DFT results

Calculations on monoclinic Sb₃TeS₆ (P2₁/m) with r2SCAN+rVV10 yield a mean atoms-in-molecules (AIM) charge on Sb of 1.27 e, a mean atoms-in-molecules (AIM) charge on Te of 0.94 e and a mean atoms-in-molecules (AIM) charge on S of -0.79 e.

With r2SCAN, we obtain for hexagonal Ta₆CrGa₂ (P6̄2m) a mean atoms-in-molecules (AIM) charge on Ta of 0.51 e, a mean atoms-in-molecules (AIM) charge on Cr of -0.86 e and a mean atoms-in-molecules (AIM) charge on Ga of -1.10 e.

Calculations on orthorhombic TlCuUTe₃ (Cmcm) with r2SCAN+rVV10 yield a mean atoms-in-molecules (AIM) charge on Tl of 0.53 e, a mean atoms-in-molecules (AIM) charge on Cu of 0.14 e, a mean atoms-in-molecules (AIM) charge on U of 1.74 e and a mean atoms-in-molecules (AIM) charge on Te of -0.80 e.

Calculations on monoclinic Mg₈IrCu₂ (C2/m) with r2SCAN yield a mean atoms-in-molecules (AIM) charge on Mg of 1.44 e, a mean atoms-in-molecules (AIM) charge on Ir of -5.12 e and a mean atoms-in-molecules (AIM) charge on Cu of -3.18 e.

With r2SCAN, we obtain for Zr3NiRu2 (P4/mmm) a mean atoms-in-molecules (AIM) charge on Zr of 1.49 e, a mean atoms-in-molecules (AIM) charge on Ni of -1.30 e and a mean atoms-in-molecules (AIM) charge on Ru of -1.58 e.

Calculations on Ce2H2ICl3 (P3m1) with r2SCAN+rVV10 yield a mean atoms-in-molecules (AIM) charge on Ce of 1.93 e, a mean atoms-in-molecules (AIM) charge on H of -0.59 e, a mean atoms-in-molecules (AIM) charge on I of -0.56 e and a mean atoms-in-molecules (AIM) charge on Cl of -0.71 e.

Calculations on monoclinic Tl₂US₃ (P2₁/m) with r2SCAN+rVV10 yield a mean atoms-in-molecules (AIM) charge on Tl of 0.59 e, a mean atoms-in-molecules (AIM) charge on U of 2.09 e and a mean atoms-in-molecules (AIM) charge on S of -1.09 e.

With r2SCAN+rVV10, we obtain for monoclinic Tl₂BeBr₄ (P2₁/m) a mean atoms-in-molecules (AIM) charge on Tl of 0.72 e, a mean atoms-in-molecules (AIM) charge on Be of 1.68 e and a mean atoms-in-molecules (AIM) charge on Br of -0.78 e.

Calculations on monoclinic C₁₄H₁₀ClN₃S₂ (P2₁) with r2SCAN+rVV10 yield a mean atoms-in-molecules (AIM) charge on C of 0.20 e, a mean atoms-in-molecules (AIM) charge on H of 0.09 e, a mean atoms-in-molecules (AIM) charge on N of -1.29 e, a mean atoms-in-molecules (AIM) charge on S of 0.20 e and a mean atoms-in-molecules (AIM) charge on Cl of -0.25 e.

Calculations on antifluorite dicalcium stannide with r2SCAN yield a mean atoms-in-molecules (AIM) charge on Ca of 1.35 e and a mean atoms-in-molecules (AIM) charge on Sn of -2.70 e.

With r2SCAN, we obtain for Sr5TaN4F2 (Amm2) a mean atoms-in-molecules (AIM) charge on Sr of 1.45 e, a mean atoms-in-molecules (AIM) charge on Ta of 2.36 e and a mean atoms-in-molecules (AIM) charge on N of -1.86 e.

Calculations on tetragonal Zr₂As (I4/mmm) with r2SCAN yield a mean atoms-in-molecules (AIM) charge on Zr of 0.95 e and a mean atoms-in-molecules (AIM) charge on As of -1.91 e.

Calculations on ScHf2Rh3 (P4/mmm) with r2SCAN yield a mean atoms-in-molecules (AIM) charge on Sc of 1.58 e, a mean atoms-in-molecules (AIM) charge on Hf of 1.63 e and a mean atoms-in-molecules (AIM) charge on Rh of -1.61 e.

With r2SCAN, we obtain for monoclinic lanthanum zirconate (C2/m) a mean atoms-in-molecules (AIM) charge on La of 2.18 e, a mean atoms-in-molecules (AIM) charge on Zr of 2.58 e and a mean atoms-in-molecules (AIM) charge on O of -1.36 e.

Calculations on trigonal HfPd₃Zn₂ (P3̄m1) with r2SCAN yield a mean atoms-in-molecules (AIM) charge on Hf of 1.80 e, a mean atoms-in-molecules (AIM) charge on Pd of -0.82 e and a mean atoms-in-molecules (AIM) charge on Zn of 0.33 e.

With r2SCAN, we obtain for L21 Fe₂TaGa a mean atoms-in-molecules (AIM) charge on Fe of -0.37 e, a mean atoms-in-molecules (AIM) charge on Ta of 0.86 e and a mean atoms-in-molecules (AIM) charge on Ga of -0.11 e.